Calculated properties

1. tetragonal Al5Pd4Mn(110) slab [P4/mmm, No. 123], d_slab = 8.5 Å: r²SCAN net magnetic moment μ 0.34 μ_B/atom
2. monoclinic zirconium triselenide [P21/m, No. 11], Fe_Zr center, site fraction 1/8: revM11 calculated max. energy gap near EF 4.783 eV, calculated HOMO-LUMO energy gap ΔEHL 4.783 eV, M_tot per cell 4 μ_B, maximum site-projected spin moment 3.670 μ_B; vs observed: undoped ZrSe3 (ZrSe3 type, P21/m): optical gap = 1.25 eV
3. tetragonal AlIn2PAs2(100) slab [I-4m2, No. 119], d_slab = 4.2 Å: PET-OMAD-S (machine-learned potential) specific surface energy 0.57 J m⁻²
4. tetragonal Co5Pt4Mn [P4/m, No. 83]: N12 net magnetic moment μ 1.25 μ_B/atom